Calculated properties

Compound  Space group  Case  Functional  Remark  Result
SrAg2S2  P-3m1  (0001) surface, 6.9 Å film  DFT-r2SCAN  -  γ_surf 0.4 J/m^2
La8GeSe4S3  R-3m, No. 166  Br_Se center (site 2 of 2), 12.5% Br substitution  DFT-HSE06  -  density of states N(E) averaged over approximately EF ± 0.4 eV 0.368 states/eV per atom
ordered InP0.75As0.25  I212121, No. 24  Pb_In center (next to 4 P), 12.5% Pb substitution  WC  -  computed occupied-unoccupied gap 0.000 eV
Zr2FeIn intermetallic  P4/mmm, No. 123  (110) facet, 11.1 Å thick layer  DFT-PBEsol  -  work function Φ 4.1 eV
strontium ruthenium nickel silicide (SrRuNiSi2)  I-4m2, No. 119  -  DFT-PBEsol  -  ΔEf -0.6 eV atom⁻¹
CrB-type zirconium monosilicide(100) surface  -  9.3 Å thick layer  r2SCAN+D3(BJ)-ATM  -  γ_surf 2.7 J/m^2
NaGaO2  Pna21  -  DFT-PBEsol  -  ΔEf -1.9 eV atom⁻¹
zirconium cobalt selenide (Zr6CoSe2)  P31m, No. 157  neutral Co_Zr center (14-fold site), simulation box of 27 atoms  GAM  -  density of states N(E) averaged over approximately EF ± 0.4 eV 0.790 states/eV per atom; spin polarisation near the Fermi level -9.30 %; total spin moment per cell 1.91 μB; maximum local spin moment 1.703 μB
PdAg2 intermetallic  Pnma, No. 62  (001) facet, 13.6 Å thick layer  optB88-vdW  doubtful: it includes the strain energy of another functional's geometry  γ_surf 1.2 J/m^2
scandium nickel antimonide (ScNi2Sb)  P63/mmc, No. 194  (11-20) facet, 10.5 Å thick layer  DFT-PBEsol  -  density of states N(E) averaged over approximately EF ± 0.2 eV 0.618 states/eV per atom
Zr4NiZn3  P4/mmm  (110) surface, 11.5 Å film  DFT-r2SCAN  -  work function Φ 4.1 eV
cobalt nickel germanide (Co6NiGe4)  P3m1, No. 156  neutral Vac_Ge center (next to 10 Co), 33 atoms per supercell, pure elements as reference  DFT-PBEsol  -  defect formation enthalpy ΔHf 1.8 eV
HfZrRuRh intermetallic  F-43m, No. 216  -  DFT-PBEsol  -  average volume per atom 17 Å^3/atom
cobalt dicyanamide (CoC4N6)  Pnnm, No. 58  Al_Co center, sublattice concentration 1/4  DFT-HSE06  doubtful  computed maximum bandgap in the neighbourhood of the Fermi energy 1.425 eV
AgSn2TeSe3  R-3m  neutral Ar interstitial, 28-atom cell, from the pure elements  DFT-r2SCAN  doubtful: a reported test of magnetic order or of stability may not show what is said of it  defect formation enthalpy ΔHf 0.7 eV
InGaS2Se  Cmc21, No. 36  -  PET-OMAD-S+D3(BJ) (machine-learned potential)  -  polycrystalline shear modulus in the Voigt-Reuss-Hill approximation 18.59 GPa; polycrystalline Young's modulus (Hill) 47.55 GPa; Hill-averaged Poisson ratio 0.279
barium copper oxide (BaCu2O2)  I41/amd, No. 141  -  HISS  -  computed maximum bandgap in the neighbourhood of the Fermi energy 3.141 eV; computed occupied-unoccupied gap 3.141 eV
TaMo3  C2/m  (100) surface, 7.9 Å film  DFT-PBEsol  -  γ_surf 3.7 J/m^2
Mg2Y3Al intermetallic  P-3m1, No. 164  Cd_Mg center, sublattice concentration 1/12  optB88-vdW  doubtful: it includes the strain energy of another functional's geometry  substitution energy E_sub -0.5 eV
thallium silver aluminum fluoride (Tl3AgAl2F10)  Pmm2, No. 25  -  DFT-HSE06  -  computed band gap 5.4 eV
uranium bismuth telluride (UBiTe)  P4/nmm, No. 129  -  DFT-PBEsol  -  ΔEf -0.3 eV atom⁻¹
Cs2KHSe2O8  C2/m, No. 12  -  DFT-PBEsol  -  ε∞ (isotropic average) 2.638; mean long-wavelength refractive index 1.624
GeGaSbSe  P3m1, No. 156  2D sheet, 1-layer slab  MS1  -  ionization energy 4.9 eV
LaPdBi2 intermetallic  P4/nmm, No. 129  (101) facet, 8.4 Å thick layer  DFT-HSE06  doubtful: it includes the strain energy of another functional's geometry  γ_surf 0.7 J/m^2
BaSrBiF2  I4mm  (100) surface, 6.2 Å film  DFT (LDA)  doubtful  density of states N(E) averaged over approximately EF ± 0.2 eV 0.333 states/eV per atom
W3ReSSe7  P1, No. 1  Mo_W center (next to 2 S and 4 Se), sublattice concentration 1/6  r2SCAN+D3(BJ)  doubtful: the cells may differ in a second way, such as a distortion that only some of them made, so their differences needn't come from the stated change  substitution energy E_sub -0.5 eV
CsSbF4  C2  -  SevenNet-0+D3(BJ) (machine-learned potential)  -  ΔEf -2.6 eV atom⁻¹
Ni3Sb2As2(010) surface  P21/c, No. 14  9.5 Å thick layer  HISS  -  work function Φ 5.0 eV
Mg2Zn2Se3Te  Cm, No. 8  -  MACE-MPA-0 (machine-learned potential)  -  incompressibility 47 GPa
Mg3Rh2PdIn3 intermetallic  P-62m, No. 189  neutral Pd_In center, 27 atoms per supercell, pure elements as reference  DFT-r2SCAN  -  defect formation enthalpy ΔHf 0.2 eV
Ca4IrZn  C2/c  (001) surface, 5.5 Å film  GAM  -  density of states N(E) averaged over approximately EF ± 0.2 eV 0.821 states/eV per atom
Pt4CoNiCu8 intermetallic  P2/m, No. 10  -  EAM (force field)  -  average volume per atom 12 Å^3/atom